SiGe3O8 (space group C2), neutral O vacancy (site 3 of 4), 24-atom cell by PBEsol → calculated max. energy gap near EF 3.892 eV, calculated energy gap between occupied and unoccupied states 3.892 eV
CdHgSe2 (space group P1, triclinic), V_Se^{0} (site 6 of 6), 24 atoms per supercell by PBEsol0 → calculated max. energy gap near EF 1.763 eV, calculated energy gap between occupied and unoccupied states 1.763 eV
In2AsSb (space group Pmn2_1, orthorhombic) by MS2 (remark: doubtful: it includes the strain energy of another functional's geometry) → heat of formation -0.1 eV per atom
W2AuAl5 (space group P4/mmm, tetragonal), Zn_Au, on 1 of 4 sublattice sites by RPBE (remark: doubtful: it includes the strain energy of another functional's geometry) → energy of substitution -1.0 eV
platinum digermanide (PtGe2) (space group Pnnm, orthorhombic), (001) slab, film thickness 5.8 Å by PBEsol → electron work function 4.7 eV
Ga4AlN5 (space group I-4, tetragonal), C_N (next to 4 Ga), on 1 of 15 sublattice sites by PBEsol (remark: doubtful: the moment doesn't fit the electron count, so bands are partly filled on this k-mesh) → calculated max. energy gap near EF 2.009 eV, calculated energy gap between occupied and unoccupied states 0.000 eV [measured: Al0.2Ga0.8N (alloy, P63mc): optical gap = 3.88 eV (film, n-type, on sapphire, from transmission cut-off near 320 nm, nominal composition, optical transmission)]
mercury selenide (HgSe) (space group I-4m2, tetragonal), V_Hg^{0}, (001) biaxial strain ε = -0.75%, 32-atom cell, Se-rich limit by PET-MAD-S 1.6 (machine-learned potential) → formation energy E_f 1.3 eV
MgCdZn2O4 (space group Amm2), (010) surface, 7.9 Å film by PBEsol → surface energy 2.5 J/m2